Simulation summary

LC-ωPBE-D3(BJ)/SMD//B3LYP-D4 predicts that the Si(OH)$_{2}$F-NHSiH$_{3}$ + NH$_{4}$⁺/HF$_{2}$⁻ reaction in water (Si–N cleavage, silicon nitride cluster model) (3 extra explicit H2O, [preassociated etchant] = 1 M, associative mechanism) (remark: this method missed its lab check) has a Gibbs free energy of the product complex relative to the separated reactants at 25 °C of -28.9 kJ mol⁻¹.
ωB97M-V/C-PCM//B3LYP-D4 gives the aqueous cleavage of the Si-Ge bond of Si(OH)2F-GeH3 (a cluster model of SiGe) by water (3 further explicit waters, in pure water, associative path) (remark: this method missed its lab check) a Gibbs free energy of the product complex relative to the separated reactants at 25 °C of -84.8 kJ mol⁻¹.
ωB97M-V/SMD//B3LYP-D4 gives the aqueous cleavage of the Si-C bond of SiF3-CH2SiH3 (a cluster model of SiC or SiCO) by water (helped by ethylenediamine) (3 further explicit waters, etchant at 1 mol/L, associative path) (remark: this method missed its lab check) a Gibbs free energy of the product complex relative to the separated reactants at 25 °C of -118.8 kJ mol⁻¹.
LC-ωPBE-D3(BJ)/SMD//B3LYP-D4 predicts that the reaction of the H$_{2}$F$_{3}$⁻ anion with Si(OSiH$_{3}$)$_{3}$–OSiH$_{3}$ (model compound for SiO$_{2}$) that cleaves the Si–O linkage in water (3 additional explicit water molecules, 1 M etchant, associative mechanism) (remark: this method missed its lab check) has a Gibbs free energy of the product complex relative to the separated reactants at 25 °C of 42.6 kJ mol⁻¹.
r²SCAN-D4/SMD//B3LYP-D4 predicts that the OH⁻-induced splitting of the Y–O bond in a water-solvated yttrium silicate cluster (Y(OH)$_{2}$(H$_{2}$O)-OSi(OH)$_{3}$) (explicit solvation by 3 extra waters, 1 molar etchant, hydrolytic mechanism) (remark: this method missed its lab check; includes the metal's uptake of water; the metal may hold too few waters; forms with a further bridge, which can be much lower, were left out) has a Gibbs free energy of the product complex relative to the separated reactants at 25 °C of -56.4 kJ mol⁻¹.
ωB97M-V/SMD//B3LYP-D4 predicts that the reaction of the SnO$_{2}$ model cluster Sn(OH)$_{3}$-OSn(OH)$_{3}$ with HF$_{2}$⁻ and NH$_{4}$⁺ in water that breaks the Sn–O bond (reactants plus 3 explicit H2O, preformed etchant complex conc. 1 M, incoming group attaches to the metal first) (remark: this method missed its lab check; includes the metal's uptake of water; the metal may hold too few waters; forms with a further bridge, which can be much lower, were left out) has a Gibbs free energy of the product complex relative to the separated reactants at 25 °C of -123.0 kJ mol⁻¹.
r²SCAN-D4/SMD//B3LYP-D4 predicts that the aqueous SiF$_{3}$-OSiF$_{3}$ + HF + H$_{3}$O⁺ reaction (Si–O cleavage, SiO$_{2}$ cluster model) (3 extra explicit H2O, [preassociated etchant] = 1 M, associative mechanism) (remark: this method missed its lab check) has a Gibbs free energy of the product complex relative to the separated reactants at 25 °C of 25.3 kJ mol⁻¹.
DLPNO-CCSD(T)/CBS//B3LYP-D4 plus ωB97M-V/SMD solvation gives aqueous-phase Si–P bond scission in the cluster model Si(OH)$_{3}$–PH$_{2}$ of P-doped Si, etchant HF$_{2}$⁻ (3 additional explicit water molecules, 1 M etchant, associative mechanism) (remark: this method missed its lab check) a Gibbs free energy of the product complex relative to the separated reactants at 25 °C of -83.6 kJ mol⁻¹.
PBE0-D3(BJ)/SMD//B3LYP-D4 gives the aqueous cleavage of the Si-O bond of Si-OH at a corner of the cube Si8O12, whose other corners bear H (a cluster model of SiO2) by water (3 further explicit waters, in pure water, associative path) (remark: this method missed its lab check) a Gibbs free energy of the product complex relative to the separated reactants at 25 °C of 13.4 kJ mol⁻¹.
PBE0-D3(BJ)/SMD//B3LYP-D4 predicts that H$_{3}$O⁺-promoted hydrolysis of the Ge–O bond of the SiGe oxide model cluster Ge(OH)$_{3}$-OSiH$_{3}$ in water (4 additional explicit water molecules, 1 M etchant, associative mechanism) (remark: this method missed its lab check; probably too high, as the hydronium must stay beside the bond) has a Gibbs free energy of the product complex relative to the separated reactants at 25 °C of 27.0 kJ mol⁻¹.
ωB97M-V/SMD//B3LYP-D4 gives the scission of the Si-N bond of Si(NH$_{2}$)(OH)$_{2}$-NH$_{2}$ (a Si3N4 model cluster) by H$_{2}$PO$_{4}$⁻ in aqueous solution (3 additional explicit water molecules, 1 M etchant, associative mechanism) (remark: this method missed its lab check) a Gibbs free energy of the product complex relative to the separated reactants at 25 °C of -69.9 kJ mol⁻¹.
PBE0-D3(BJ)/SMD//B3LYP-D4 predicts that the aqueous cleavage of the Ga-Sb bond of Ga(OH)2(H2O)-SbH2 (a cluster model of GaSb) by HF (3 further explicit waters, etchant at 1 mol/L, a path on which the metal first binds the new group) (remark: this method missed its lab check; includes the metal's uptake of water; the metal may hold too few waters) has a Gibbs free energy of the product complex relative to the separated reactants at 25 °C of -2.0 kJ mol⁻¹.
LC-ωPBE-D3(BJ)/SMD//B3LYP-D4 gives the scission of the Si-N bond of Si(OH)$_{3}$-NHSiH$_{3}$ (a Si3N4 model cluster) by HF$_{2}$⁻ in aqueous solution (1 M etchant, no further explicit water, associative path) (remark: this method missed its lab check; with so few waters the separated reactants lie too high, so the etchant seems too reactive) a Gibbs free energy of the product complex relative to the separated reactants at 25 °C of -33.7 kJ mol⁻¹.
ωB97M-V/C-PCM//B3LYP-D4 predicts that the aqueous cleavage of the Si-O bond of Si-OH at a corner of the cage Si4O6, whose other corners bear H (a cluster model of SiO2) by HF2⁻ (3 additional explicit water molecules, 1 M etchant, associative mechanism) (remark: this method missed its lab check) has a Gibbs free energy of the product complex relative to the separated reactants at 25 °C of -5.6 kJ mol⁻¹.
ωB97M-V/C-PCM//B3LYP-D4 gives the reaction of the In$_{2}$O$_{3}$ model cluster In(OH)$_{2}$(H$_{2}$O)-OIn(OH)$_{2}$(H$_{2}$O) with two molecules of HF in water that breaks the In–O bond (reactants plus 3 explicit H2O, preformed etchant complex conc. 1 M, incoming group attaches to the metal first) (remark: this method missed its lab check; includes the metal's uptake of water; the metal may hold too few waters; forms with a further bridge, which can be much lower, were left out) a Gibbs free energy of the product complex relative to the separated reactants at 25 °C of -126.5 kJ mol⁻¹.
r²SCAN-D4/SMD//B3LYP-D4 predicts that the Ge-Ge bond-breaking attack of OH⁻(aq) on the Ge(GeH$_{3}$)(OH)F-GeH$_{3}$ cluster model of germanium (3 additional explicit water molecules, 1 M etchant, associative mechanism) (remark: this method missed its lab check) has a Gibbs free energy of the product complex relative to the separated reactants at 25 °C of -23.4 kJ mol⁻¹.
r²SCAN-D4/SMD//B3LYP-D4 gives Si–N bond cleavage in Si(NH$_{2}$)$_{3}$-NH$_{2}$ (silicon nitride cluster model) via acid hydrolysis with aqueous H$_{3}$O⁺ (4 additional explicit water molecules, 1 M etchant, associative mechanism) (remark: this method missed its lab check) a Gibbs free energy of the product complex relative to the separated reactants at 25 °C of -143.6 kJ mol⁻¹.
ωB97M-V/C-PCM//B3LYP-D4 predicts that the scission of the Si-N bond of SiF$_{3}$-NHSiH$_{3}$ (a Si3N4 model cluster) by HF$_{2}$⁻ in aqueous solution (2 additional explicit water molecules, 1 M etchant, associative mechanism) (remark: this method missed its lab check) has a Gibbs free energy of the product complex relative to the separated reactants at 25 °C of -70.0 kJ mol⁻¹.
LC-ωPBE-D3(BJ)/SMD//B3LYP-D4 gives Si-O bond breaking by acid hydrolysis (H$_{3}$O⁺, aqueous) in the Si(OH)$_{2}$F-OSi(OH)$_{3}$ cluster model of SiO$_{2}$ (6 additional explicit water molecules, 1 M etchant, associative mechanism) (remark: this method missed its lab check; probably too high, as the hydronium must stay beside the bond) a Gibbs free energy of the product complex relative to the separated reactants at 25 °C of 30.5 kJ mol⁻¹.
LC-ωPBE-D3(BJ)/SMD//B3LYP-D4 gives the reaction of the OH⁻ anion with Si(GeH$_{3}$)(OH)$_{2}$–GeH$_{3}$ (model compound for SiGe) that cleaves the Si–Ge linkage in water (1 extra explicit H2O, 1 M etchant, associative mechanism) (remark: this method missed its lab check; with so few waters the separated reactants lie too high, so the etchant seems too reactive) a Gibbs free energy of the product complex relative to the separated reactants at 25 °C of -111.2 kJ mol⁻¹.
LC-ωPBE-D3(BJ)/SMD//B3LYP-D4 predicts that the aqueous cleavage of the Ga-P bond of Ga(OH)2(H2O)-PH2 (a cluster model of GaP) by HF (1 further explicit water, etchant at 1 mol/L, a path on which the metal first binds the new group) (remark: this method missed its lab check; includes the metal's uptake of water; the metal may hold too few waters) has a Gibbs free energy of the product complex relative to the separated reactants at 25 °C of -15.5 kJ mol⁻¹.
r²SCAN-D4/SMD//B3LYP-D4 predicts that the aqueous cleavage of the Si-Si bond of Si(SiH3)F2-SiH3 (a cluster model of silicon) by HF2⁻ (4 further explicit waters, etchant at 1 mol/L, associative path) (remark: this method missed its lab check) has a Gibbs free energy of the product complex relative to the separated reactants at 25 °C of -130.0 kJ mol⁻¹.
PBE0-D3(BJ)/SMD//B3LYP-D4 predicts that Si-O bond breaking by acid hydrolysis (H$_{3}$O⁺, aqueous) in the SiF$_{3}$-OSiH$_{3}$ cluster model of SiO$_{2}$ (6 additional explicit water molecules, 1 M etchant, associative mechanism) (remark: this method missed its lab check; probably too high, as the hydronium must stay beside the bond) has a Gibbs free energy of the product complex relative to the separated reactants at 25 °C of 32.3 kJ mol⁻¹.
PBE0-D3(BJ)/SMD//B3LYP-D4 gives the reaction of the WO$_{3}$ model cluster WO$_{2}$(OH)-OWO$_{2}$OH with two molecules of HF in water that breaks the W–O bond (reactants plus 3 explicit H2O, preformed etchant complex conc. 1 M, incoming group attaches to the metal first) (remark: this method missed its lab check; includes the metal's uptake of water; the metal may hold too few waters; forms with a further bridge, which can be much lower, were left out) a Gibbs free energy of the product complex relative to the separated reactants at 25 °C of -21.3 kJ mol⁻¹.
ωB97M-V/SMD//B3LYP-D4 predicts that H$_{2}$SO$_{4}$-facilitated water attack on cluster-modeled SiO$_{2}$ (SiF$_{3}$-OSiH$_{3}$) with Si-O bond rupture in an aqueous medium (3 extra explicit H2O, [preassociated etchant] = 1 M, associative mechanism) (remark: this method missed its lab check) has a Gibbs free energy of the product complex relative to the separated reactants at 25 °C of 32.8 kJ mol⁻¹.
r²SCAN-D4/SMD//B3LYP-D4 gives Si–Si bond scission in Si(OH)$_{3}$-Si(OH)$_{3}$ (Si cluster model) by aqueous HF$_{2}$⁻ (3 additional explicit water molecules, 1 M etchant, associative mechanism) (remark: this method missed its lab check) a Gibbs free energy of the product complex relative to the separated reactants at 25 °C of -151.2 kJ mol⁻¹.
PBE0-D3(BJ)/SMD//B3LYP-D4 predicts that the reaction SiH$_{2}$(SiH$_{3}$)-SiH$_{3}$ + OH⁻ (Si-Si cleavage, aqueous, Si cluster model) (6 additional explicit water molecules, 1 M etchant, associative mechanism) (remark: this method missed its lab check) has a Gibbs free energy of the product complex relative to the separated reactants at 25 °C of -52.2 kJ mol⁻¹.
r²SCAN-D4/SMD//B3LYP-D4 predicts that the reaction of the OH⁻ anion with SiF$_{3}$–N(CH$_{3}$)SiH$_{3}$ (model compound for SiCN) that cleaves the Si–N linkage in water (3 additional explicit water molecules, 1 M etchant, associative mechanism) (remark: this method missed its lab check) has a Gibbs free energy of the product complex relative to the separated reactants at 25 °C of -98.7 kJ mol⁻¹.
ωB97M-V/SMD//B3LYP-D4 predicts that the aqueous cleavage of the Si-O bond of SiF3-OSi(OH)3 (a cluster model of SiO2) by F⁻ (1 further explicit water, etchant at 1 mol/L, associative path) (remark: this method missed its lab check; with so few waters the separated reactants lie too high, so the etchant seems too reactive) has a Gibbs free energy of the product complex relative to the separated reactants at 25 °C of -69.3 kJ mol⁻¹.
ωB97M-V/C-PCM//B3LYP-D4 gives cleavage of the Si–O bond in Si(CH$_{3}$)(OH)$_{2}$-OSiH$_{3}$, a molecular model of low-k organosilicate glass, by the H$_{2}$F$_{3}$⁻ ion in water (3 additional explicit water molecules, 1 M etchant, associative mechanism) (remark: this method missed its lab check) a Gibbs free energy of the product complex relative to the separated reactants at 25 °C of 14.5 kJ mol⁻¹.
LC-ωPBE-D3(BJ)/SMD//B3LYP-D4 gives the aqueous cleavage of the Si-Si bond of SiH(SiH3)(OH)-SiH3 (a cluster model of silicon) by NH2O⁻ (3 further explicit waters, etchant at 1 mol/L, associative path) (remark: this method missed its lab check) a Gibbs free energy of the product complex relative to the separated reactants at 25 °C of -95.1 kJ mol⁻¹.
ωB97M-V/SMD//B3LYP-D4 gives Al-O bond breaking by NH$_{3}$(aq) in Al$_{2}$O$_{3}$ modeled as an Al(OH)$_{2}$(H$_{2}$O)-OAl(OH)$_{2}$(H$_{2}$O) cluster (plus 3 explicit H2O, etchant conc. 1 M, route beginning with attachment of the incoming group to the metal) (remark: this method missed its lab check; includes the metal's uptake of water; the metal may hold too few waters; forms with a further bridge, which can be much lower, were left out) a Gibbs free energy of the product complex relative to the separated reactants at 25 °C of -4.5 kJ mol⁻¹.